Computed values

Within BLYP, LaZn2GaGe (space group P4/nmm) is found to have an electronic density of states near the Fermi level (within about 0.4 eV) of 0.258 states/eV per atom.
Within HSE12, S_{i}⁰ in TaW3S7Te (space group P3m1) (36-atom supercell) (remark: doubtful: the cells may differ in a second way, such as a distortion that only some of them made, so their differences needn't come from the stated change) is found to have an electronic density of states near the Fermi level (within about 0.4 eV) of 0.163 states/eV per atom.